At the HSE06 level, AgCu3Cl4 (space group No. 12) shows a calculated band gap of 3.04 eV.
According to HSE06, AuTaCl7 (space group P1) has a calculated band gap of 2.26 eV.